Simulation summary

Task: estimate the r2SCAN+rVV10 result for Mg2Fe5Cu2CdAl6 [P4/mmm].
Answer: largest atomic moment 2.13 μB, magnetisation 0.00 T, size of the spin polarisation at Fermi level 0.00 % and lead of parallel spins over the best other order -75 meV per magnetic atom

Task: estimate the r2SCAN+rVV10 result for HfTi2Nb6WSe16 [P-6m2].
Answer: largest atomic moment 0.71 μB, magnetisation 0.00 T and size of the spin polarisation at Fermi level 0.00 %

Task: estimate the DFT-r2SCAN result for Li11CoGa4 [P-43m] (remark: the magnetic order is undecided).
Answer: largest atomic moment 1.68 μB, magnetisation 0.09 T and size of the spin polarisation at Fermi level 13 %

Q: What does r2SCAN+rVV10 give for NiAs2S4 [C2/m]?
A: The largest atomic moment is 1.35 μB, the magnetisation is 0.00 T and the lead of parallel spins over the best other order is -30 meV per magnetic atom.